First-principles data

amorphous InZnO_x (In/Zn = 2/1), O atom (neighbours In at 2.11 Å (which has 5 O), In at 2.13 Å (5 O), In at 2.14 Å (5 O), Zn at 2.29 Å (3 O); 3.41 Å from the defect) at an O vacancy holding one H (charge -1; as H on metal; the missing O was bonded to 4 In; nearest metals In at 1.7 Å, In at 2.4 Å, In at 2.5 Å, In at 2.5 Å and Zn at 2.8 Å) | LAK ΔSCF on r2SCAN geometries (remark: not checked against measurements; a learned potential made the glass; it may ionize in a larger cell; metals trap two of the electrons, and in HSE06 such forms are almost never as stable as charge +1; includes a lasting rearrangement of the glass; without the cell's charged background, about 0.2 eV higher per unit of positive charge) | O 1s BE shift vs. mean O BE of the defect-free film 0.22 eV
Ge(100)(2×1) with 0.5 ML SH and 0.5 ML H paired on each dimer, with SH confined to one side of the row, O atom (in ClMoO2; bonded to Mo; one of 2 alike) of the adsorbed product of the step S-H* + MoO2Cl2 → S-MoO2Cl* + HCl, coverage 0.78 per nm² | HSE06 ΔSCF on r2SCAN+rVV10 geometries (remark: not checked against measurements; the product may have lower forms; less sure, as electrons probably drifted into a level that the hole pulls down) | ΔBE(O 1s) vs. O bonded to Mo in MoO2Cl2(g) -2.83 eV
TiN(100) (clean surface), O atom (bonded to C, and to Ti of the surface) of intact adsorbed COS, coverage 0.86 per nm² | RPBE ΔSCF on r2SCAN+rVV10 geometries (remark: not checked against measurements) | O 1s binding energy shift relative to O bonded to C in gas-phase COS (work function of the adsorbate-free surface added) -6.41 eV
underdense amorphous InGaZnO4 of density 5.24 g/cm³, O atom (neighbours Ga at 1.84 Å (which has 4 O), Zn at 1.87 Å (3 O), Zn at 1.90 Å (3 O); 3.25 Å from the defect) at an O vacancy with one H 2.5 Å away (charge -1; as H on metal; the missing O was bonded to 1 In and 2 Zn; the metals nearest to the vacant site are Zn at 1.2 Å, In at 1.9 Å, Zn at 2.8 Å, Ga at 3.1 Å and Ga at 3.4 Å) | LAK ΔSCF on r2SCAN geometries (remark: not checked against measurements; a learned potential made the glass; metals trap two of the electrons, and in HSE06 such forms are almost never as stable as charge +1; without the cell's charged background, about 0.2 eV higher per unit of positive charge) | O 1s BE shift vs. mean O BE of the defect-free film 0.79 eV
amorphous GaZnO_x (Ga/Zn = 5/1), O atom (neighbours Ga at 1.83 Å (which has 4 O), Ga at 1.91 Å (4 O), Zn at 2.00 Å (5 O); 2.59 Å from the defect) at an O vacancy (charge 0; the missing O was bonded to 3 Ga; nearest metals Ga at 1.5 Å, Ga at 1.8 Å, Ga at 2.4 Å, Zn at 3.2 Å and Ga at 3.5 Å) | r2SCAN ΔSCF (remark: not checked against measurements; a learned potential made the glass) | O 1s BE shift vs. mean O BE of the defect-free film 0.27 eV
amorphous HfO2 on amorphous InGaZn4O7, O atom (bonded to 1 Al at 1.82 Å, 1 Ga at 1.89 Å and 1 In at 2.08 Å; bonded to the added Al; 3.3 Å into the amorphous InGaZn4O7 from the interface) at Al on Zn's site with added H (charge +2; 3.6 Å into the amorphous InGaZn4O7 from the interface) in a stack | PBEsol ΔSCF on HSE06 geometries (remark: atoms' shifts narrowly missed their lab check; one small model of the interface) | oxygen 1s binding energy minus its average over the interior of the amorphous InGaZn4O7 lacking the defect 1.10 eV | initial-state component of the O 1s binding-energy shift, referenced to the average peak position inside the pristine a-InGaZn4O7 0.69 eV | final-state term in ΔEB(O 1s), taking the interior mean of the defect-free amorphous InGaZn4O7 as zero 0.41 eV
amorphous SiO2 between Mo(110) electrodes with 1.8 more O per nm², O atom (bonded to 2 Si at 1.62 Å and 1 La at 2.91 Å; bonded to the added La; 3.8 Å into the amorphous SiO2 from the electrode's outer plane) at La on Mo's site (1.6 Å into the amorphous SiO2 from the electrode's outer plane) in a stack | r2SCAN ΔSCF (remark: atoms' shifts narrowly missed their lab check; one small model of the interface; the stack has a lower, rebuilt form; includes a wider rearrangement of the stack; atoms move off their sites; the shift's zero is unsure by a few tenths of an eV) | shift in the oxygen 1s core-electron binding energy from its mean between 3 and 5.5 Å from the metal in defect-free amorphous SiO2 0.68 eV
α-Al2O3 (R-3c), F on O's site next to La on Al's site, charge -1, atom: O with 3 Al at 1.83 to 1.86 Å, 1 F at 2.22 Å and 1 La at 2.59 Å, 2.2 Å from the defect | r2SCAN ΔSCF (remark: such values missed their lab check) | binding-energy shift of the O 1s photoemission peak from its position in the defect-free material -1.33 eV | O 1s BE shift due to initial-state effects, relative to the perfect lattice -1.25 eV | core-hole screening component of the oxygen 1s XPS chemical shift vs. the defect-free crystal -0.08 eV